| Compound | Symmetry | Case | Method | Remark | Surface energy per unit area [J m⁻²] |
|---|---|---|---|---|---|
| (331) full-Heusler Ru₂VGe surface | - | - | DFT-r2SCAN | - | 2.1 |
| (100) Ag₂CdSiSeS₃ surface | P1, triclinic | - | DFT-r2SCAN | - | 0.4 |
| (101̄) α-LaB₃O₆ surface | - | - | DFT-r2SCAN | - | 0.5 |
| GeVO(PO₄) | Pna2₁, orthorhombic | (001)-oriented surface | DFT-r2SCAN | may be polar | 0.5 |